Computed values

Formula & Symmetry & Method & Heat of formation [eV/atom] & experiment \\
\hline
Na3NiGe3 & Cmcm, no. 63 & DFT-LDA & -0.2 & - \\
magnesium metaborate (MgB2O4) & R-3, no. 148 & r2SCAN meta-GGA & -2.7 & - \\
TlBrO3 & R3m, no. 160 & r2SCAN meta-GGA & -0.2 & TlBrO3 (phase not stated): formation enthalpy = -136.4 kJ/mol (298 K) \\
YbAg4 & I4/m, no. 87 & r2SCAN meta-GGA & -0.2 & - \\
SrCdTl2 & P4/mmm, no. 123 & GGA-PBEsol & -0.3 & - \\
Ni2GeO4 & Fd-3m & r²SCAN+U & -1.6 & - \\
BaMg4Hg5 & R-3m, no. 166 & r²SCAN+rVV10 & -0.3 & - \\
RbCN & Pmmn, no. 59 & r²SCAN+rVV10 & -0.4 & RbCN (Fm-3m): formation enthalpy = -117 kJ/mol (298.15 K) \\